Simulation summary

Eu2BN2Br (space group R-3m, rhombohedral) by r²SCAN -> m(Eu) 6.70 Bohr magnetons, m(N) -0.03 Bohr magnetons